Simulation summary

| formula | symmetry | case | functional | remark | result |
|---|---|---|---|---|---|
| monoclinic MgZr2 | C2/m, #12 | (10-11) surface, 13.7 Å film | HSE06 hybrid DFT | - | calculated energy gap 0.00 eV |
| cubic Ga2NTi3 | P4132, #213 | S_N center, 1 in 4 | r2SCAN meta-GGA | - | electronic density of states near the Fermi level (within about 0.4 eV) 0.597 states/eV per atom |
| tetragonal CaCu2Mg2 | I4/mmm, #139 | Zn_Cu center, 1 in 10 | DFT (PBEsol) | - | electronic density of states near the Fermi level (within about 0.4 eV) 0.481 states/eV per atom |
| rhombohedral AuPt3 | R-3m, #166 | neutral C_i center, 36-atom cell | r2SCAN meta-GGA | - | max. displacement of host atoms 0.087 Å |
| MgGaAlSe3Te | P1 | - | r2SCAN meta-GGA | - | calculated energy gap 2.36 eV |
| rhombohedral AgCl6Na2Sc | R3, #146 | neutral V_Cl center (site 1 of 2), 30-atom cell, from the pure elements | HSE06 hybrid DFT | doubtful: it includes the strain energy of another functional's geometry | ΔEf 4.51 eV |
| Hf9TiIn2 | P4/mmm | neutral In interstitial, 24-atom cell, from the pure elements | HSE06 hybrid DFT | doubtful: it includes the strain energy of another functional's geometry | ΔEf 2.97 eV |
| monoclinic GeHf3O8 | P2/m, #10 | neutral Ge_Hf center (site 2 of 2), 24-atom cell, from the pure elements | DFT-LDA | doubtful: it includes the strain energy of another functional's geometry | ΔEf 7.11 eV |
| NiSbO2 | C2221 | neutral O vacancy, 32-atom cell, from the pure elements | DFT (PBEsol) | - | ΔEf 2.19 eV |
| tetragonal InTe4Y5 | I4/m, #87 | (001) surface, 9.1 Å film | r2SCAN meta-GGA | - | nearest-neighbor distance averaged over all atoms 3.005 Å; distance between the top and bottom atomic planes of the slab 6.506 Å; shortest interatomic contact 2.882 Å |
| Sn7Ge9 | P1 | neutral Sn-on-Ge antisite (site 8 of 9), 32-atom cell, Sn-rich | optPBE-vdW | doubtful: it includes the strain energy of another functional's geometry | ΔEf 0.19 eV |
| tetragonal AgLaY4 | P4/mmm, #123 | - | DFT (PBEsol) | - | elastic constant C33 50.05 GPa; elastic constant C44 33.71 GPa; VRH Poisson's ratio 0.298; longitudinal sound speed in the polycrystalline material 3.553 km s⁻¹; transverse sound velocity vt of the polycrystalline aggregate 1.907 km s⁻¹; Debye temperature from elastic constants 206.3 K |
| monoclinic CuPd4Sn | C2/m, #12 | (010) surface, 4.3 Å film | DFT (PBEsol) | - | workfunction 4.76 eV |
| tetragonal CuO6RuSr2 | I4/m, #87 | (100) surface, 5.2 Å film | DFT (PBEsol) | - | maximum local spin moment 0.403 μB |
| trigonal AlAs3Ga2 | P31m, #157 | (10-10) surface, 12.0 Å film | HSE06 hybrid DFT | - | nearest-neighbor distance averaged over all atoms 2.436 Å; distance between the top and bottom atomic planes of the slab 10.44 Å; shortest interatomic contact 2.404 Å |
| orthorhombic Ba2GaInO5 | Ima2, #46 | - | PBEsol+D3(BJ) | doubtful: it includes the strain energy of another functional's geometry | E_form -2.43 eV atom⁻¹ |
| tetragonal Fe4Ir5V4 | I4/m, #87 | - | SevenNet-l3i5 (machine-learned potential) | - | E_form -0.33 eV atom⁻¹ |
| Al2SbBi | I-42d | (110) surface, 13.3 Å film | r2SCAN+rVV10 | - | ionization potential 4.78 eV |
| rhombohedral AgSe3Sn2Te | R-3m, #166 | - | optPBE-vdW | - | electronic density of states near the Fermi level (within about 0.4 eV) 0.426 states/eV per atom |
| cubic V3W5 | Im-3m, #229 | Zr_W center (next to 8 W), 1 in 20 | r2SCAN meta-GGA | - | substitution energy 1.65 eV |
| cubic CdO | Fm-3m, #225 | Ga_Cd center, 1 in 16 | DFT (PBEsol) | - | electronic density of states near the Fermi level (within about 0.4 eV) 0.038 states/eV per atom |
| TiV3 | Cmcm | - | DFT (PBEsol) | - | V/N 13.8 Å3/atom |
| Ga3As2Sb | P31m | (10-10) surface, 12.3 Å film | r2SCAN meta-GGA | - | surface energy σ 0.51 J m⁻² |
| monoclinic AgF5K | C2/m, #12 | - | DFT (PBEsol) | without LO-TO splitting | ω_max(Γ) 602 cm-1 |